Calculated properties

Si(111), H-capped at every top Si atom, with Cl in place of 0.9 H per nm², reaction H(surface) + 1/2 Cl2(g) → Cl(surface) + 1/2 H2(g), 1.15 nm² supercell by RPBE//r²SCAN+rVV10 (remark: r2SCAN+rVV10 missed its lab check on metals) -> mean ΔE<sub>rxn</sub> from zero up to this coverage -1.55 eV
F adsorbed on clean InP(110), coverage 5.4 nm⁻², reaction HF(g) → F(surface) + 1/2 H2(g), 1.47 nm² supercell by RPBE//r²SCAN+rVV10 (remark: r2SCAN+rVV10 missed its lab check on metals; a rebuilt layer, which a real surface needn't reach) -> mean ΔE<sub>rxn</sub> from zero up to this coverage -0.31 eV
rearranged form of fluorinated wurtzite ZnO(10-10), with F, after adsorbing 1.5 HF per nm², reaction HF(g) → HF(surface, split or whole), 1.34 nm² cell by HSE06//r²SCAN+rVV10 (remark: not checked against measurements; a rebuilt layer, which a real surface needn't reach) -> mean ΔE<sub>rxn</sub> from zero up to this coverage -1.12 eV, avg. reaction energy, initial coverage 0.7 nm⁻², final coverage as stated -1.13 eV
initially bare anatase TiO2(101), after replacing 1.7 O per nm² by S, reaction O(surface) + 1/2 S2(g) → S(surface) + 1/2 O2(g), 1.16 nm² cell by HSE06//r²SCAN+rVV10 (remark: not checked against measurements) -> mean ΔE<sub>rxn</sub> from zero up to this coverage 1.90 eV
fluorinated MgO(111), with 13.1 bridging F per nm², after replacing 6.6 O per nm² by 2 F each, reaction O(surface) + F2(g) → 2 F(surface) + 1/2 O2(g), 0.92 nm² cell by rev-vdW-DF2//r²SCAN+rVV10 (remark: not checked against measurements; a rebuilt layer, which a real surface needn't reach) -> mean ΔE<sub>rxn</sub> from zero up to this coverage -4.67 eV
Si<sub>0.5</sub>Ge<sub>0.5</sub>(100)-(2×1) with one H per dimer atom, after Cl substitution of 1.6 H per nm², reaction H(surface) + HCl(g) → Cl(surface) + H2(g), 1.23 nm² supercell by rev-vdW-DF2//r²SCAN+rVV10 (remark: r2SCAN+rVV10 missed its lab check on metals; one random arrangement of the alloy) -> mean ΔE<sub>rxn</sub> from zero up to this coverage -0.86 eV, avg. reaction energy, initial coverage 0.8 nm⁻², final coverage as stated -0.85 eV
surface obtained by adsorbing 0.8 HBr per nm² on bare a-HfO<sub>2</sub>, reaction HBr(g) → HBr(surface, split or whole), 1.20 nm² supercell by rev-vdW-DF2//r²SCAN+rVV10 (remark: not checked against measurements; one patch of a glass that a learned potential made) -> mean ΔE<sub>rxn</sub> from zero up to this coverage -2.44 eV
clean Ag(100) surface after uptake of 6.0 Br atoms/nm², reaction 1/2 Br2(g) → Br(surface), 1.33 nm² supercell by RPBE//r²SCAN+rVV10 (remark: r2SCAN+rVV10 missed its lab check) -> mean ΔE<sub>rxn</sub> from zero up to this coverage -1.19 eV, avg. reaction energy, initial coverage 3.0 nm⁻², final coverage as stated -1.08 eV
Cl adsorbed on clean AlN(10-10), coverage 6.5 nm⁻², reaction 1/2 Cl2(g) → Cl(surface), 0.93 nm² supercell by rev-vdW-DF2//r²SCAN+rVV10 (remark: not checked against measurements; a rebuilt layer, which a real surface needn't reach) -> mean ΔE<sub>rxn</sub> from zero up to this coverage -2.15 eV, avg. reaction energy, initial coverage 4.3 nm⁻², final coverage as stated -2.71 eV
O adsorbed on clean TiN(100), coverage 1.4 nm⁻², reaction O(g) → O(surface), 0.71 nm² supercell by RPBE//r²SCAN+rVV10 (remark: not checked against measurements; a rebuilt layer, which a real surface needn't reach) -> mean ΔE<sub>rxn</sub> from zero up to this coverage -5.79 eV
clean Cu(111) surface after uptake of 6.1 I atoms/nm², reaction I(g) → I(surface), 0.66 nm² supercell by r²SCAN+rVV10 (remark: this method missed its lab check) -> mean ΔE<sub>rxn</sub> from zero up to this coverage -3.11 eV
initially bare Al(100), after adsorbing 9.4 H per nm², reaction 1/2 H2(g) → H(surface), 1.27 nm² cell by rev-vdW-DF2//r²SCAN+rVV10 (remark: r2SCAN+rVV10 missed its lab check) -> mean ΔE<sub>rxn</sub> from zero up to this coverage 0.02 eV, avg. reaction energy, initial coverage 6.3 nm⁻², final coverage as stated 0.00 eV
initially bare monoclinic ZrO<sub>2</sub> (-111) surface at a HCl coverage of 1.5 nm⁻², reaction HCl(g) → HCl(surface, split or whole), 1.33 nm² supercell by RPBE//r²SCAN+rVV10 (remark: not checked against measurements) -> mean ΔE<sub>rxn</sub> from zero up to this coverage -1.16 eV, avg. reaction energy, initial coverage 0.8 nm⁻², final coverage as stated -1.15 eV
reorganized amorphous Al<sub>2</sub>O<sub>3</sub> surface with OH termination after HF adsorption to a coverage of 7.2 nm⁻², reaction HF(g) → HF(surface, split or whole), 1.11 nm² supercell by rev-vdW-DF2//r²SCAN+rVV10 (remark: not checked against measurements; a rebuilt layer, which a real surface needn't reach; one patch of a glass that a learned potential made) -> mean ΔE<sub>rxn</sub> from zero up to this coverage -1.20 eV, avg. reaction energy, initial coverage 5.4 nm⁻², final coverage as stated -1.13 eV
clean Mo(100) surface after uptake of 5.1 S atoms/nm², reaction H2S(g) → S(surface) + H2(g), 0.79 nm² supercell by RPBE//r²SCAN+rVV10 (remark: r2SCAN+rVV10 missed its lab check; r2SCAN+rVV10's magnetism here may be an artefact) -> mean ΔE<sub>rxn</sub> from zero up to this coverage -2.97 eV
rearranged form of amorphous InGaZnO4 with OH, after replacing 6.9 OH per nm² by Br, reaction OH(surface) + HBr(g) → Br(surface) + H2O(g), 1.16 nm² cell by rev-vdW-DF2//r²SCAN+rVV10 (remark: not checked against measurements; a rebuilt layer, which a real surface needn't reach; one patch of a glass that a learned potential made) -> mean ΔE<sub>rxn</sub> from zero up to this coverage -0.51 eV, avg. reaction energy, initial coverage 5.2 nm⁻², final coverage as stated -0.20 eV